DFT results

DFT (r2SCAN) gives SrGa$_2$Al$_6$ [P4/mmm] an unscreened Drude plasma frequency ħω_p of 6.38 eV, an unscreened plasma energy (minimum over polarisation directions) of 3.70 eV, a ħω of the lowest plasmon of 14.05 eV, a plasmonic FOM (−Re ε/Im ε) at 633 nm of 0.40, a solar absorptance at zero transmittance of 24 % and a visible light transmittance of a 10 nm film of 8 %. DFT (r2SCAN) predicts that CaPt$_2$Al [Pmmn] has an unscreened Drude plasma frequency ħω_p of 4.75 eV, an unscreened plasma energy (minimum over polarisation directions) of 2.39 eV, a ħω of the lowest plasmon of 10.86 eV, a plasmonic FOM (−Re ε/Im ε) at 633 nm of 0.41, a solar absorptance at zero transmittance of 40 % and a visible light transmittance of a 10 nm film of 33 %. DFT (r2SCAN) gives CaRh$_4$B$_4$ [P4$_2$/n] an unscreened Drude plasma frequency ħω_p of 3.14 eV, an unscreened plasma energy (minimum over polarisation directions) of 1.91 eV, a ħω of the lowest plasmon of 20.21 eV, a solar absorptance at zero transmittance of 50 %, a visible light transmittance of a 10 nm film of 23 % and a hyperbolic window width of 0.09 eV. DFT (r2SCAN) predicts that SrMg$_2$Pd$_2$Sn$_2$ [R-3m] has an unscreened Drude plasma frequency ħω_p of 4.51 eV, an unscreened plasma energy (minimum over polarisation directions) of 2.19 eV, a ħω of the lowest plasmon of 12.50 eV, a plasmonic FOM (−Re ε/Im ε) at 633 nm of 0.97, a solar absorptance at zero transmittance of 39 % and a visible light transmittance of a 10 nm film of 59 %.